Calculated properties

Crystal	Symmetry	Case	Theory	Remark	Result	expt.
In2Te3	P1	two-dimensional crystal, 1 layer	HSE06+D3(BJ)	-	theoretical smallest direct gap 1.424 eV	bulk In2Te3 (F-43m): smallest direct gap 1.14 eV (298 K)
AlIn6P6Sb	R3m	neutral Sb antisite on the P site (SbP) (site 6 of 6), 42-atom cell	r2SCAN meta-GGA	-	mean outward shift of the defect site's first shell of neighbours 0.189 Å; largest shift of a host atom 0.194 Å	-
Zr6AlAs2	-	(10-10) film, about 13 Å thick (on the ordered crystal's own axes), with Sc for the outermost Zr	DFT (PBEsol)	-	mean distance to the nearest neighbour 2.728 Å; height between the outermost atoms 11.05 Å; distance from a replaced site to the nearest atom of the rest of the film 2.731 Å	-
MoTi2Mg (110) surface	P4/mmm	6.8 Å film	r2SCAN+rVV10	-	theoretical band gap 0.0 eV	-
TiHfGe	P4/nmm	-	BLYP	-	density of states within about 0.4 eV of the Fermi level 0.783 states/eV per atom	-
MoW2Ta3	Cmmm	neutral Mo antisite on the Ta site (MoTa) (next to 2 Mo and 6 W), 36-atom cell, from the pure elements	r2SCAN meta-GGA	-	defect formation energy 0.0 eV	-
Cu7LaO12	Im-3	Zn dopant on a Cu site (ZnCu) (6-fold site), 1 in 14	DFT (PBEsol)	-	density of states within about 0.4 eV of the Fermi level 0.439 states/eV per atom	-
Al2Ga2InN5	Imm2	neutral Ga monovacancy (VGa), 30-atom cell	r2SCAN meta-GGA	-	net spin moment of the cell 3 μB; largest spin moment on one atom 0.589 μB	-
VMo3S7Te	Pm	Sb dopant on a S site (Sb_{S}) (site 7 of 7), 1 in 14	optB88-vdW	-	density of states within about 0.4 eV of the Fermi level 0.362 states/eV per atom	-
Ni3Co2Si10	I4/mmm	Al dopant on a Si site (AlSi) (site 3 of 3), 5% Al	HSE06 hybrid DFT	doubtful	density of states within about 0.4 eV of the Fermi level 0.165 states/eV per atom	-
CaSr3F8	I4/mmm	Na dopant on a Ca site (NaCa), 1 in 4	DFT (PBEsol)	-	substitution energy 7.1 eV	-
PbInRu	Imma	-	GAM	-	volume 24 Å³ per atom	-
TiHfN2	P6_3/mmc	neutral Hf monovacancy (VHf), 32-atom cell	MS-PBEl	-	density of states within about 0.4 eV of the Fermi level 0.305 states/eV per atom	-
Sn2Al3PtCa3 (10-10) surface	P-62m	12.5 Å film	r2SCAN+SOC	-	work function 3.3 eV	-
Ti5Se4 (001) surface	I4/m	5.1 Å film	BEEF-vdW	doubtful: it includes the strain energy of another functional's geometry	surface energy 1.2 J/m²	-
Zr3HfCN3	Pm-3m	neutral N monovacancy (VN), 32-atom cell	AM05	-	density of states within about 0.4 eV of the Fermi level 0.314 states/eV per atom	-